Computed values

LDA predicts that SbFeO2F2 [C2/c] (at 2 GPa) has a net magnetic moment μ of 0.00 μ_B/atom. PBE gives MnFeAs [P-62m] (biaxially strained by +3% in the (10-10) plane) a calculated bandgap energy of 0.00 eV. GFN1-xTB (tight binding) predicts that ordered GaP0.5As0.5 [Pmn21] ((001) plane strained biaxially by +2%, remaining dimensions unchanged) has a lowest optical-branch frequency at the BZ center (negative for an imaginary mode) of 64.98 cm-1. rev-vdW-DF2 gives alpha-NaN3 (under an applied pressure of 3 GPa) a me* of 1.09 m₀. PBE+D3(BJ) predicts that ordered Cd0.5Zn0.5O [R3m] ((0001) plane strained biaxially by +2%, remaining dimensions unchanged) (remark: doubtful: the gap is so narrow that the bands may be crossed or inverted) has a calculated bandgap energy of 0.03 eV. MACE-MPA-0 (machine-learned potential) gives Sb2FeAlO6 [C2/m] a modulus of rigidity (Hill average) of 65.53 GPa and a VRH Young's modulus of 162.2 GPa. PBE predicts that Na3SI [Pm-3m] has a vt (polycrystal) of 2.141 km s⁻¹ and a θD from the mean sound velocity of 227.2 K. PBE0 gives ZrPtS4 [P2/m] a calculated lowest direct band-gap energy E_dir of 2.421 eV.